r²SCAN gives CaMgPtGa in Amm2 a D(E_F) of 0.38 per eV per atom.
r²SCAN shifted to the HSE06 gap gives PbHfSi2O7 in C2 a RI (long-wavelength limit) of 1.89, an ion-clamped dielectric constant of 3.58, a n at 589 nm of 1.92, a long-wavelength Δn of 0.067, a Δn at 589 nm of 0.071 and an Abbe value of 39.